Computed values

Calculations on an O atom (bonded to 1 Ga and 3 Zn at 1.86 to 2.07 Å) in amorphous InGaZnO4 of low density (4.75 g/cm³) (defect-free, quenched sample 4) with r2SCAN with semicore states (remark: such values missed their lab check; a learned potential made the glass) yield a C_Q(¹⁷O) of -1.55 MHz.